In₃AgSr₄ in P4/mmm, no. 123 was studied in r²SCAN, where its real relative permittivity (n² − k²) at 633 nm equals -7.5 and its imaginary dielectric function ε_2(633 nm) equals 8.9.
Cu3Sn4 in C2/m was studied in r²SCAN, where its real relative permittivity (n² − k²) at 633 nm equals -25 and its imaginary dielectric function ε_2(633 nm) equals 24.
Y₈NSe₃S₄ in R3̄m, no. 166 was studied in r²SCAN, where its real relative permittivity (n² − k²) at 633 nm equals -4.3 and its imaginary dielectric function ε_2(633 nm) equals 6.0.
AlAgMg₂ in Cmcm, no. 63 was studied in r²SCAN, where its real relative permittivity (n² − k²) at 633 nm equals -25 and its imaginary dielectric function ε_2(633 nm) equals 30.
Ni6ZnAl in P4/mmm was studied in r²SCAN, where its real relative permittivity (n² − k²) at 633 nm equals -12 and its imaginary dielectric function ε_2(633 nm) equals 22.
InPd₂Ho₂ in P4/mbm, no. 127 was studied in r²SCAN, where its real relative permittivity (n² − k²) at 633 nm equals -2.4 and its imaginary dielectric function ε_2(633 nm) equals 14.
Within r²SCAN, Al₂NiTb in Cmcm, no. 63 is found to have a real relative permittivity (n² − k²) at 633 nm of -0.58 and an imaginary dielectric function ε_2(633 nm) of 19.
Within r²SCAN, Al₅Ru₄Ni in P4/mmm, no. 123 is found to have a real relative permittivity (n² − k²) at 633 nm of -2.8 and an imaginary dielectric function ε_2(633 nm) of 6.3.
ordered Mg₀.₇₅Zn₀.₂₅ in Cmcm, no. 63 was studied in r²SCAN, where its real relative permittivity (n² − k²) at 633 nm equals -36 and its imaginary dielectric function ε_2(633 nm) equals 20.
Within r²SCAN, IrOsRbP₂ in I4̄m2, no. 119 is found to have a real relative permittivity (n² − k²) at 633 nm of 12 and an imaginary dielectric function ε_2(633 nm) of 10.
Within r²SCAN, Fe5Pt4 in I4/mmm is found to have a real relative permittivity (n² − k²) at 633 nm of -3.2 and an imaginary dielectric function ε_2(633 nm) of 28.
Within r²SCAN, AuCu₂La₂ in C2/m, no. 12 is found to have a real relative permittivity (n² − k²) at 633 nm of -8.8 and an imaginary dielectric function ε_2(633 nm) of 11.
Within r²SCAN, Ga₄NiY in Cmcm, no. 63 is found to have a real relative permittivity (n² − k²) at 633 nm of -3.6 and an imaginary dielectric function ε_2(633 nm) of 27.
RbSnGeTe3 in Cmcm was studied in r2SCAN+rVV10, where its real relative permittivity (n² − k²) at 633 nm equals 10 and its imaginary dielectric function ε_2(633 nm) equals 8.9.
PdNi₂As in Cmcm, no. 63 was studied in r²SCAN, where its real relative permittivity (n² − k²) at 633 nm equals -3.9 and its imaginary dielectric function ε_2(633 nm) equals 16.
Within r²SCAN, cubic double perovskite IrYBa₂O₆ is found to have a real relative permittivity (n² − k²) at 633 nm of 5.3 and an imaginary dielectric function ε_2(633 nm) of 0.38.